DFT results

| crystal | symmetry | case | theory | remark | result |
|---|---|---|---|---|---|
| PbSb2Te4 | R-3m | - | r2SCAN+rVV10 | - | lowest optical-branch frequency at the BZ center (negative for an imaginary mode) 33.08 cm-1 |
| LaPtSi3 | I4mm | - | PET-OMAD-S (machine-learned potential) | - | lowest optical-branch frequency at the BZ center (negative for an imaginary mode) 95.41 cm-1 |
| BaSr2MgSi2O8 | P-3m1 | using the BaCa2MgSi2O8 cell parameters | r²SCAN | - | lowest optical-branch frequency at the BZ center (negative for an imaginary mode) 81.91 cm-1 |
| Ba2V2Se2OF2 | I4/mmm | -0.75% uniaxial strain parallel to [100] | r²SCAN | not the ground state | lowest optical-branch frequency at the BZ center (negative for an imaginary mode) 70.95 cm-1 |
| ordered W0.75Mo0.25Se2 | P-6m2 | +2.4% (0001) biaxial strain, out-of-plane dimension fixed | r2SCAN+rVV10 | - | lowest optical-branch frequency at the BZ center (negative for an imaginary mode) 13.71 cm-1 |
| Ca3Mn2O5 | Immm | - | PBEsol | - | lowest optical-branch frequency at the BZ center (negative for an imaginary mode) 111.8 cm-1 |
| ordered Ge0.25Sn0.625Si0.125 | Cmm2 | - | PBEsol | - | lowest optical-branch frequency at the BZ center (negative for an imaginary mode) 40.46 cm-1 |
| Y2ZrN3 | P-3m1 | - | PBEsol | - | lowest optical-branch frequency at the BZ center (negative for an imaginary mode) 134.2 cm-1; e-ph resistivity at 300 K (I ∥ ab) 15.81 micro-ohm cm; ρ_ph(300 K) along c 24.65 micro-ohm cm; electron-phonon coupling constant λ 0.380; electron mean free path at 300 K 9.848 nm |